Computed values

compound  case  method  remark  Ga dopant segregation energy referenced to the mid-film position, negative for favorable segregation [eV per Ga]
a free-standing (100) film of 6 cation layers cut from polar orthorhombic (Pca21) Hf0.5Zr0.5O2  polar axis c, Hf and Zr in alternate planes, 1×2 cell, bare, doped with 2 Ga for Hf and 1 O vacancy per 51 Å² cell, dopants in the outermost cation layer at the face with the lower vacuum level before doping  one-shot HSE06 on r2SCAN+rVV10 orbitals and geometries  the same calculation in r2SCAN+rVV10 missed its lab check; the doped film is only metastable; the doped film is only metastable with the dopants in the middle  -1.242